Simulation summary

Compound; Symmetry; Functional; Magnitude of the volume change on melting [%]; Specific latent heat of fusion [kJ/kg]
F₄Na₂Zn; #55; PET-MAD corrected by r2SCAN; 11.8; 363